Calculated properties

BaAgScSe3 (Pnma) by r2SCAN+rVV10 -> Ag–Se nearest-neighbor distance 2.62 Å, Sc–Se nearest-neighbor distance 2.68 Å, Ba–Se nearest-neighbor distance 3.22 Å
Cs4SrCd3F12 (Im-3m) by DFT (r2SCAN) -> Cd–F nearest-neighbor distance 2.19 Å, Sr–F nearest-neighbor distance 2.36 Å, Cs–F nearest-neighbor distance 3.21 Å